We ran DFT (r2SCAN) on a self-localized hole in Tm6UO12 in R-3 and found that its polaron self-trapping energy is 0.65 eV, its trap level above the valence band edge is 1.76 eV, its distortion energy E_dist is 1.11 eV and its migration barrier is 0.05 eV.

We ran r2SCAN+rVV10 on a self-localized hole in Pb2Ti3O8 in C2/m (remark: no self-trapped carrier was found) and found that its polaron self-trapping energy is 0.00 eV.

When a self-trapped electron in CaCuN in P42/mmc is calculated with DFT (r2SCAN) (remark: no self-trapped carrier was found), the polaron self-trapping energy is 0.00 eV.

We ran DFT (r2SCAN) on a small electron polaron in zinc-blende BeS (remark: no self-trapped carrier was found) and found that its polaron self-trapping energy is 0.00 eV.

We ran DFT (r2SCAN) on a self-trapped electron in RbGaCr2O8 in C2/m and found that its polaron self-trapping energy is 0.55 eV, its trap level below the conduction band edge is 1.34 eV and its distortion energy E_dist is 0.79 eV.

We ran DFT (r2SCAN) on a self-trapped hole in chalcopyrite AgInS2 in I-42d (remark: no self-trapped carrier was found) and found that its polaron self-trapping energy is 0.00 eV.

When a small electron polaron in GeSe2 in Fdd2 is calculated with r2SCAN+rVV10, the polaron self-trapping energy is 0.06 eV, the trap level below the conduction band edge is 0.84 eV and the distortion energy E_dist is 0.78 eV.

When a self-trapped hole in As2O5 in P212121 is calculated with DFT (r2SCAN), the polaron self-trapping energy is 0.84 eV, the trap level above the valence band edge is 2.07 eV, the distortion energy E_dist is 1.23 eV and the migration barrier is 0.06 eV.

When a self-trapped electron in Mg2In2Se5 in P-3m1 is calculated with r2SCAN+rVV10 (remark: no self-trapped carrier was found), the polaron self-trapping energy is 0.00 eV.

When a small electron polaron in LaMg3Bi3 in R-3 is calculated with r2SCAN+rVV10 (remark: no self-trapped carrier was found), the polaron self-trapping energy is 0.00 eV.

When a self-localized hole in LaYTe3 in Cmcm is calculated with r2SCAN+rVV10 (remark: no self-trapped carrier was found), the polaron self-trapping energy is 0.00 eV.

We ran r2SCAN+rVV10 on a small electron polaron in C6H7NO2S in Pc and found that its polaron self-trapping energy is 0.43 eV, its trap level below the conduction band edge is 1.06 eV, its distortion energy E_dist is 0.63 eV and its migration barrier is 0.13 eV.

We ran r2SCAN+rVV10 on a self-trapped hole in cinnabar (HgS) in P3221 (remark: no self-trapped carrier was found) and found that its polaron self-trapping energy is 0.00 eV.

When a self-localized hole in scheelite-type YTaO4 is calculated with DFT (r2SCAN), the polaron self-trapping energy is 0.48 eV, the trap level above the valence band edge is 1.70 eV, the distortion energy E_dist is 1.22 eV and the migration barrier is 0.12 eV.

We ran DFT (r2SCAN) on a self-localized hole in Li3BS3 in Pnma and found that its polaron self-trapping energy is 0.45 eV, its trap level above the valence band edge is 1.57 eV and its distortion energy E_dist is 1.12 eV.

We ran DFT (r2SCAN) on a small electron polaron in tilasite (CaMg(AsO4)F) and found that its polaron self-trapping energy is 0.97 eV, its trap level below the conduction band edge is 3.55 eV, its distortion energy E_dist is 2.58 eV and its migration barrier is 0.90 eV.